First-principles data

At the RPBE level, the (100) surface of La3MgO [Pm-3m] shows an Ead of N using RPBE of -2.02 eV.

According to r2SCAN+rVV10, LiGeON [Pca21] has a rigidity modulus of 69 GPa and a Young's modulus (Y) of 168 GPa.

At the r2SCAN level, a Rh4Hf3Si4(121) slab [Immm] shows a surface energy per unit area of 1.81 J m-2.

According to r2SCAN+rVV10, Zr2GeTe [P63/mmc] has an atomic volume of 22.4 Å3/atom.

According to HSE06, ZnCu2SiSe3S [Cm] has a calculated direct band gap of 1.78 eV.

According to r2SCAN, Cu2ZnGeTe2S2 [P1] has a heat of formation of -0.36 eV atom⁻¹.

According to r2SCAN, a Pt3Li(211) slab [Pm-3m] has a workfunction of 4.71 eV.

According to the study of a defect in DD-RSH-CAM (with r2SCAN's lattice and size correction), O vacancy in Ba6ZrO8 [Fm-3m] has a deepest defect level from the nearest band edge (DD-RSH-CAM) of 1.69 eV and an anion vacancy donor level below the conduction band minimum (DD-RSH-CAM) of 0.65 eV.